DFT results

Within HSE06 hybrid DFT, O on C's site with added H near the interface of SiO2 on 4H-SiC(11-20) (2.5 Å into the 4H-SiC from interface 1) (remark: one site in one model; this method missed its lab check) is found to have an E(+1/-1) − E_V in terms of the 4H-SiC valence band edge of 2.72 eV.